Computed values

r2SCAN + T-matrix and Boltzmann transport run on beta-Si3N4 in P63/m, C on Si's site, neutral, 1e20 defects/cm³, averaged over directions (remark: this method missed its lab check; this method makes the pure crystal's conductivity far too high) finished: increase in inverse thermal conductivity at room temperature = 1.4 m K/kW